Crystal, Symmetry, System, Theory, Result
CoNi2Cu(11-20) slab, R-3m, 3.7 Å film, LDA, total magnetic moment per atom 0.00 μB per atom
TaNb2Mo3, Cmm2, "vanadium dopant on a Ta site, 1 in 4", PBEsol, average DOS within approximately ±0.4 eV of the Fermi level 0.724 states/eV per atom